Computed values

rev-vdW-DF2 run on surface reaction TiHI3* → TiI3* + H* on the Al-terminated γ-TiAl(110) surface finished: Ti-H bond length in the transition state (breaking bond) = 2.97 Å, ν‡ (magnitude of the imaginary frequency, fixed slab) = 18 cm⁻¹, net adsorbate charge at the transition state from Bader analysis = -1.64 e, ZPE correction to E_a,fwd = -0.04 eV